First-principles data

Compound & System & Method & Remark & E$_{seg}$ at the most favorable segregation site, relative to a substitutional site in bulk Cu (negative if bound) [eV] \\
\hline
P at the Σ3 (111)[1-10] symmetric tilt grain boundary in fcc Cu & one solute atom per 0.66 nm² & PBEsol & the same calculation in r2SCAN missed its lab check & -0.03 \\